Crystal  Symmetry  Case  Theory  Remark  Result
monoclinic ZrO2  P21/c  interstitial N, charge -2, spin 1/2, about C1 symmetry, nucleus: Zr with 7 O at 2.10 to 2.44 Å and 1 N at 2.17 Å, 2.17 Å from the atom with the most spin  DD-PBE0 on HSE06 geometries  this charge is never the stable one; the isotropic part lacks core polarization  ⁹¹Zr anisotropic hyperfine coupling constant b (A∥ = a + 2b) -1.61 MHz
Al substituting for Rh at the asymmetric 52.2° grain boundary (3 -4 0)/(2 -11 10) (Σ75) in CsCl-type RhAl  -  lowest arrangement found, 1.5 antisite atoms per nm²  LAK + Landauer transport  the same calculation in r2SCAN missed its lab check on pure metals' clean boundaries; a lower structure may exist  resistance-area product 4.34 fΩ m²; average electron reflection coefficient, incident from the (3 4̄ 0) grain 63.9 %; average electron reflection coefficient, incident from the (2 1̄1 10) grain 63.6 %; Landauer conductance divided by cross-sectional area 0.1469 ×10¹⁵ S/m²
monoclinic HfO₂  P2₁/c  Be replacing Hf (BeHf)  G₀W₀@r²SCAN + r²SCAN relaxation energies  the host's gap may be too narrow; the carriers probably lie mostly on the host's atoms; not converged with the cell's size; not checked against measurements  E(+2/+1) - E_VBM 1.12 eV
TiCl₄(ads) + AlI₂(ads) → AlClI₂(ads) + TiCl₃(ads) on Al-terminated γ-TiAl(110)  -  -  harmonic transition-state theory on RPBE//rev-vdW-DF2  may include the slab's own magnetism; further bonds break past the saddle  log₁₀(k_−1/s⁻¹), reverse step, per site with θ = 1 for each reacting adsorbate, T = 300 °C 10.1
vitreous HfSiO₄  -  reaction Hf-O + H2O → Hf-OH + H-O of one molecule with one Hf-O bond, for one 2.24 Å bond chosen as representative, with 6 O around the Hf under attack and 1 Si plus 2 Hf around the leaving O, at 104° and 127° to the bond  PBE0-D3(BJ) on r²SCAN+rVV10 geometries  a learned potential made the glass; the attacked bond doesn't fully break  calculated Eg(Γ) at the transition state 6.75 eV; calculated Γ–Γ gap of the periodic cell in the product configuration 6.81 eV
amorphous SiO2 with 4.1 OH per nm², carrying the product of O-H* + MoCp2H2 → O-MoH(C5H5)2* + H2  -  reaction MoH(C5H5)2* + H2 → MoH2(C5H5)2* + H* (with that H on an atom that held the fragment), 1.45 nm² supercell  rev-vdW-DF2//r²SCAN+rVV10  not checked against measurements; an approximate top, which may be no true saddle; one patch of a glass that a learned potential made; the precursor's own reaction is doubtful; the slab has a lower form  reaction barrier from the adsorbed state 1.21 eV; transition-state energy relative to the separated reactants 1.07 eV
bixbyite In₂O₃  -  indium monovacancy (V_In), C2 site of the In sublattice, net charge -3, 1x10^20 defects per cm^3, ignoring scattering by free electrons and holes  PBEsol (partly with r²SCAN force constants) + T-matrix and Boltzmann transport  the same calculation in r2SCAN missed its lab check on dopants that give free carriers; the defect's scattering is probably a little low; the change in the bonds probably reaches beyond the atoms calculated; a lower structure may have been missed; this charge state may not be the stable one  lattice thermal conductivity κL at 200 K 14.2 W/(m·K); lattice thermal conductivity κL at 400 K 7.45 W/(m·K); lattice thermal conductivity κL at 600 K 5.30 W/(m·K)
clean Si(001)-2×1, with its top two layers of Ge  -  reaction SiH2Cl2(g) → SiHCl2* + H* (dissociative adsorption) at the two atoms of one dimer (bare Ge and bare Ge), 2.36 nm² cell  r²SCAN+rVV10  this method missed its lab check on barriers  energy barrier measured from the adsorbed state 0.61 eV; transition-state energy relative to the separated reactants 0.14 eV; energy barrier of the reverse step 1.82 eV; overall reaction barrier, maximum energy rise from any state to a subsequent state 0.61 eV
an O vacancy with added N near the interface of amorphous Al2O3 on amorphous InGa3Zn2O8  -  1.1 Å into the amorphous InGa3Zn2O8 from interface 1  HISS  one site in one model; a metastable level in HSE06; includes a wider rearrangement of the stack; an unsure charge correction; its depth differs with its charge; the same calculation in HSE06 missed its lab check  defect level (+4/+3) above EV of a-InGa₃Zn₂O₈ 2.23 eV
gas-phase ion-pair formation e⁻ + Ph → C6H4⁺ (SMILES c1ccccc#1) + H⁻ + e⁻  -  parent molecule: phenyl radical  CCSD(T)//ωB97X-D3(BJ)  not checked against measurements  thermochemical onset at 0 K 12.27 eV
one Ir atom adsorbed on the Ta(110) slab with an applied equibiaxial tensile strain of 1.5%  -  -  r²SCAN+rVV10  -  minimum adatom–Ta distance at the TS of the lowest-barrier hop 2.40 Å; adatom z coordinate at the saddle point of the easiest hop, with the clean surface's topmost atom at z = 0 1.79 Å; q_Bader(TS), lowest-barrier hop -1.16 e; size of the adatom's Hirshfeld spin moment at the activated state of the easiest hop 0.00 Bohr magnetons
gas-phase ion-pair formation e⁻ + TaEtCl3 → TaEtCl2⁺ (rearranged) + Cl⁻ + e⁻  -  -  r²SCAN-D4//ωB97X-D3(BJ)  not checked against measurements  thermochemical onset at 0 K 7.71 eV
bare Si(100) slab with p(2×2) dimer buckling  -  Si atom (bonded to H and 3 C) of intact adsorbed SiHMe3, θ = 0.85 nm⁻²  r²SCAN ΔSCF on r²SCAN+rVV10 geometries  its lab check passed, but had no case like this  initial-state contribution to the Si 2p3/2 core-level shift relative to the substrate peak 0.68 eV
the gas-phase reaction Zr(nPr)(NMe2)3 → ZrH(NMe2)3 + propene  -  -  ωB97M-V//PBE0-D3(BJ)  not checked against measurements  ΔH_298K for the reaction 104.4 kJ mol⁻¹; ΔGr at 298 K and 1 bar 54 kJ mol⁻¹; ΔGr at 500 K and 1 bar 18 kJ mol⁻¹; ΔGr at 700 K and 1 bar -18 kJ mol⁻¹
Co  P6₃/mmc  at a constant hydrostatic pressure of 4 GPa  RPBE  -  a 2.500 Å; cell length c 4.043 Å
A-La₂O₃  -  Mn replacing La (MnLa), total magnetic moment 3 μB for q = +1 and 4 μB for q = 0, metastable configuration at q = +1  DFT-r2SCAN  one charge is never the lowest (negative U); may be a broken-symmetry spin state; one vibration describes it poorly; such values missed their lab check  effective phonon frequency ħΩ for charge state +1 in the +1/0 configuration coordinate diagram 41 meV; Huang–Rhys factor on the q = 0 potential energy surface, starting from the q = +1 structure 98; effective phonon frequency ħΩ for charge state 0 in the +1/0 configuration coordinate diagram 15 meV; full width at half maximum of the emission band at 0 K for electron capture at charge +1 0.48 eV
O vacancy whose neighbors include 2 N in place of 2 O, near the interface of a-HfO₂ on a-In₂O₃  -  z = 0.6 Å into amorphous In₂O₃, with z = 0 at interface 1  DFT-r2SCAN  one site in one model; one charge is only metastable; the glass itself may hold the carrier; the same calculation in HSE06 missed its lab check  defect level (-1/-2) above EV of a-In₂O₃ 1.96 eV
bare W(110) surface  -  reaction [CH2O]* + Mo(PhEt)2 → [CH2O]Mo(PhEt)* + PhEt (Mo(PhEt)2 = bis(ethylbenzene)molybdenum) at a full inhibitor layer of trimethoxy(propyl)silane (bound by Si(nPr)(OMe)3 → SiC5H13O2* + CH2O* + ½ H2; 2.0 per nm²), 1.48 nm² supercell  rev-vdW-DF2//r²SCAN+rVV10  not checked against measurements; from a constrained structure, not a true saddle; the true top may be higher  transition-state energy relative to the separated reactants 1.66 eV; reaction barrier from the adsorbed state 2.43 eV
La/Nb co-substituted HfO₂ (monoclinic, P21/c) with cation fractions of 6.25% and 6.25%, respectively  -  coherent with the (001) plane of the polar phase at 0% biaxial strain, in its own most stable orientation, one SQS supercell (Hf₂₈La₂Nb₂O₆₄)  r²SCAN+rVV10  -  density 9.718 g/cm^3; effective IR-active phonon frequency 330 cm-1
surface reaction SiHOC(CH₃)(CHC(CH₃)(O))(ads) → SiOC(CH₃)(CHC(CH₃)(O))(ads) + H(ads) on MnP-type RhSi(011) with Si termination (lattice parameters b < a < c)  -  -  rev-vdW-DF2  this method missed its lab check  Ea from the adsorbed reactant 0.82 eV
second intermediate in the aqueous cleavage of the Ge-O bond of Ge(OH)2F-OGe(OH)3 (a cluster model of GeO2) by F⁻  -  3 further explicit waters, etchant at 1 mol/L, associative path; at this point: adduct  ωB97M-V/SMD//B3LYP-D4  -  Wiberg bond index of the Ge–O bond to the leaving group 0.60; IAO partial charge of the central Ge 1.75 e; charge of the departing O atom in the intrinsic atomic orbital basis -0.97 e
F occupying the oxygen site in underdense a-InGaZnO₄ (ρ = 4.75 g cm⁻³)  -  per-site values, averaged  HISS  a learned potential made the glass; not checked against measurements  O vacancy filling energy relative to ½F₂ (q = 0 empty, q = +1 filled, EF at the CBM, negative if exothermic) -4.20 eV
wurtzite AlN co-doped with Mg (25% of cation sites) and Ta (12.5% of cation sites)  -  (0001) film, -1% epitaxial strain, one Al₃₀Mg₁₂Ta₆N₄₈ SQS supercell, single-domain state  r²SCAN+rVV10  not checked against measurements  33 component of the piezoelectric stress tensor e 1.76 C/m2; 31 component of the piezoelectric stress tensor e -0.61 C/m2; 15 component of the piezoelectric stress tensor e -0.35 C/m2; effective piezoelectric stress coefficient e31,f of a clamped film -1.37 C/m2
reaction CHCHCHCHCHO* + O* → CHCHCHCCHO* + OH* on the Cu(111) surface  -  -  harmonic transition-state theory on rev-vdW-DF2  this method missed its lab check on barriers  log10(kf/s⁻¹) at 200 °C, per site at unit coverages 4.5; log10(kf/s⁻¹) at 300 °C, per site at unit coverages 6.1; log10(kf/s⁻¹) at 400 °C, per site at unit coverages 7.1; log₁₀(k_−1/s⁻¹), reverse step, per site with θ = 1 for each reacting adsorbate, T = 300 °C 4.9
reaction Pt(CH3)2(CO)2(g) + SiH3N(CH3)2(g) → PtSi(s) + CH3NCH2(g) + 2 CO(g) + 2 H2(g) + 2 CH3(g)  -  -  RPBE//rev-vdW-DF2  this method missed its lab check, putting depositions too far uphill  electronic contribution to the reaction energy 3.94 eV; ΔrG at 200 °C, pi = 1 bar for every gas 0.26 eV; ΔrG at 300 °C, pi = 1 bar for every gas -0.39 eV; ΔrG at 400 °C, pi = 1 bar for every gas -1.04 eV
CaF2  Fm-3m  Sn on Ca's site  DD-RSH-CAM  a further charge may be stable  q_max (stable charge states) 2 e; q_min (lowest stable charge state) -4 e
4H-SiC  -  Mn replacing Si (MnSi), quasicubic silicon position in the 4H lattice, net charge -2, spin magnetic moment 5 μB  DFT-r2SCAN  -  on-site force constant of Mn along the softest direction 14.6 eV/Å²; intermediate principal value of the onsite force-constant tensor Φii of the manganese atom 14.6 eV/Å²; on-site force constant of Mn along the stiffest direction 15.7 eV/Å²
N dopant at the O site of amorphous In-Zn-O with cation ratio In:Zn = 1:2  -  first coordination shell of the O site before defect formation: Zn 2.00 Å, In 2.08 Å, Zn 2.09 Å, In 2.09 Å  HISS  a learned potential made the glass; not checked against measurements, and a related check on crystals missed; a single hole may be bound too weakly; one site in one model; may include the glass's own relaxation; includes a lasting rearrangement of the glass  effective correlation energy U -0.35 eV
anatase TiO₂ supercell of 8 formula units with 2 Ti replaced by Al and 1 O vacancy  -  lowest arrangement found, (001) film at 0% biaxial strain, space group P-1, the ideal anatase cell's axes a ≤ b  r²SCAN+rVV10  not checked against measurements; the anatase cell is partly reconstructed; from finite fields, so perhaps 2-3% low  clamped-ion permittivity ε∞,a 5.05; ion-clamped dielectric constant along b 5.07; optical permittivity ε∞ along c 5.12
CH₃CH₂CH₂CH₃(ads) → CH₃CH₂CH₂CH₂(ads) + H(ads) on Al-terminated Al₃Ti(110)  -  -  RPBE//rev-vdW-DF2  the reactant is unbound in this method, so this means little  Ea from the adsorbed reactant 1.87 eV
gas-phase unimolecular decomposition of the PtO₃ cation to PtO₂ + O⁺  -  -  ωB97M-V//ωB97X-D3(BJ)  not checked against measurements; unsure, as CCSD(T) disagrees; the double hybrid and the other functionals disagree; spin-contaminated  0 K dissociation energy 5.18 eV
hydrogenated amorphous silicon carbonitride (SiCN:H) with 39% H (modelled as Si36N22C28H54)  -  one H2 molecule, at one cell's bottleneck, centred 2.11 Å from the nearest atom of the undisturbed glass, closest contact H to H 1.90 Å  transition-state theory on r²SCAN+rVV10  not checked against measurements; the glass is a bond-switching model; what the saddle joins is unconfirmed; the top is approximate, as no saddle converged; uncertain by an order of magnitude or more; a real film may be far more permeable  log_10 of the 25 °C dilute-gas permeability through that cell, expressed in mol s⁻¹ m⁻¹ Pa⁻¹ -14.6; log_10 of the 200 °C dilute-gas permeability through that cell, expressed in mol s⁻¹ m⁻¹ Pa⁻¹ -13.7; log_10 of the 400 °C dilute-gas permeability through that cell, expressed in mol s⁻¹ m⁻¹ Pa⁻¹ -13.2